## amorphous In-Ga-Zn oxide (In:Ga:Zn = 3:1:1), O atom (bonded to 2 In and 1 Ga; 3.46 Å from the defect) at an O vacancy (charge 0; the missing O was bonded to 3 In; nearest metals In at 1.9 Å, In at 1.9 Å, In at 2.0 Å, Ga at 3.5 Å and In at 3.8 Å)
r²SCAN results
remark: such values missed their lab check; a learned potential made the glass
¹⁷O quadrupole coupling C_Q (eQV_zz/h): 3.97 MHz
EFG tensor asymmetry: 0.75

## gas-phase reaction SiMe3(OMe) → SiMe2(OMe) + Me
ωB97M-V//PBE0-D3(BJ) results
BDE at 298 K: 399.0 kJ/mol
Gibbs free energy of reaction at 298 K and 1 bar: 348 kJ/mol
Gibbs free energy of reaction at 500 K and 1 bar: 313 kJ/mol
Gibbs free energy of reaction at 700 K and 1 bar: 279 kJ/mol

## gaseous NiF(dmap), name: (1-dimethylamino-2-propoxo)fluoronickel
binary-encounter-Bethe (BEB) theory on Hartree-Fock orbitals with an ωB97M-V threshold results
remark: not checked against measurements; its ionization threshold is unsure; Hartree-Fock's electronic state may differ from DFT's
total electron-impact ionization cross section at 70 eV: 18.2 Å²
total electron-impact ionization cross section at 100 eV: 18.6 Å²
total electron-impact ionization cross section at 200 eV: 16.1 Å²
total electron-impact ionization cross section at 500 eV: 10.2 Å²
total electron-impact ionization cross section at 1000 eV: 6.38 Å²

## gas-phase dissociative ionization e⁻ + SiMeF3 → SiMeF2 + F⁺ + 2 e⁻
r2SCAN-D4//ωB97X-D3(BJ) results
remark: not checked against measurements
thermochemical threshold at 0 K: 24.42 eV

## W (space group Im-3m), free-standing 0.44 nm diameter [100] nanowire, 3 atoms per repeat
r²SCAN results
remark: magnetic here, unlike the bulk, perhaps spuriously
density of states at the Fermi level: 0.405 states/(eV atom)

## the reaction Mo(C6H6)* + O* → Mo(cyclo[CCHCHCHCHCH])* + OH* on Mo(110)
r2SCAN+rVV10//rev-vdW-DF2 results
remark: this method puts whole depositions too far uphill
reaction energy for separately adsorbed reactants and products: 0.72 eV

## CH₂CHCH* + O* -> CHCHCH* + OH* on Co (0001)
RPBE//rev-vdW-DF2 results
energy barrier measured from the isolated adsorbed reactants: 1.10 eV

## lutetium-doped wurtzite AlN (41.7% of cation sites), fully relaxed, single Al₂₈Lu₂₀N₄₈ SQS, single domain
r²SCAN results
remark: not checked against measurements
C11: 262 GPa
C12: 131 GPa
C13: 127 GPa
C33: 200 GPa
C44: 84 GPa